W (space group Im-3m), 1/2⟨111⟩ edge dislocation, Burgers vector 1/2⟨111⟩, line along ⟨112⟩, glide plane (110), dipole array with cores 24 Å apart / DFT-PBEsol (remark: not checked against measurements) / E_c at r_0 = b: 0.730 eV/Å / dislocation line energy (core + elastic): 2.153 eV/Å / prelogarithmic energy factor: 0.818 eV/Å / excess volume per unit length of dislocation line: 3.3 Å³/Å
cubic gallium arsenide (GaAs) (space group F4̄3m, no. 216), Frank partial at the edge of a vacancy-type faulted loop, b = 1/3⟨111⟩, line direction ⟨110⟩, stacking fault on (111), lowest-energy core structure found, dislocation dipole array with core separation 18 Å / DFT-r2SCAN (remark: not checked against measurements; a split core, whose energy depends on the cell) / mean core energy of the As and Ga cores for a core radius of one Burgers vector: 0.638 eV/Å / average line energy of the As- and Ga-terminated dislocation cores, sum of core, elastic strain and fault terms: 0.882 eV/Å
hexagonal Co (space group P6₃/mmc, no. 194), edge-character basal-slip ⟨a⟩ dislocation, b = 1/3⟨11-20⟩, line direction ⟨1-100⟩, slip plane (0001), dislocation dipole array with core separation 22 Å / RPBE (remark: not checked against measurements; includes a splitting whose width the cell sets) / E_c at r_0 = b: 0.120 eV/Å
Pt (space group Fm-3m), 1/2⟨110⟩ edge dislocation, Burgers vector 1/2⟨110⟩, line along ⟨112⟩, glide plane (111), dipole array with cores 25 Å apart / DFT-PBEsol (remark: not checked against measurements; includes a splitting whose width the cell sets) / E_c at r_0 = b: 0.091 eV/Å
hexagonal aluminum nitride (AlN) (space group P6₃mc, no. 186), 90° Shockley partial dislocation on the basal plane, b = 1/3⟨1-100⟩, line direction ⟨11-20⟩, slip plane (0001), lowest-energy core structure found, dislocation dipole array with core separation 14 Å / DFT-r2SCAN (remark: not checked against measurements; a split core, whose energy depends on the cell) / mean core energy of the Al and N cores for a core radius of one Burgers vector: 0.886 eV/Å / average line energy of the Al- and N-terminated dislocation cores, sum of core, elastic strain and fault terms: 1.575 eV/Å
cubic aluminum antimonide (AlSb) (space group F4̄3m, no. 216), pure-edge Lomer dislocation with b = a/2⟨110⟩, Burgers vector 1/2⟨110⟩, line along ⟨110⟩, glide plane (001), core structure: 5/7 ring, dipole array with cores 22 Å apart / DFT-r2SCAN (remark: not checked against measurements; depends a little on where the elastic correction puts the line; the crystal between the cell's cores is strongly sheared) / mean core energy of the Al and Sb cores for a core radius of one Burgers vector: 0.215 eV/Å
cubic aluminum phosphide (AlP) (space group F4̄3m, no. 216), pure-edge Lomer dislocation with b = a/2⟨110⟩, Burgers vector 1/2⟨110⟩, line along ⟨110⟩, glide plane (001), core structure: 5/7 ring, dipole array with cores 19 Å apart / DFT-r2SCAN (remark: not checked against measurements; the crystal between the cell's cores is strongly sheared) / mean core energy of the Al and P cores for a core radius of one Burgers vector: 0.389 eV/Å / mean line energy of the Al and P cores, including core and elastic contributions: 1.252 eV/Å / prelogarithmic energy factor: 0.559 eV/Å / dislocation excess volume per unit length (average of Al and P cores): 1.8 Å³/Å
cubic Mo (space group Im3̄m, no. 229), screw dislocation with Burgers vector 1/2⟨111⟩, b = 1/2⟨111⟩, ξ ∥ ⟨111⟩, dipole configuration under periodic boundary conditions, core spacing 24 Å / DFT-PBEsol (remark: not checked against measurements) / E_c at r_0 = b: 0.388 eV/Å / dislocation line energy (core + elastic): 1.213 eV/Å / prelogarithmic energy factor: 0.509 eV/Å / excess volume per unit length of dislocation line: 2.5 Å³/Å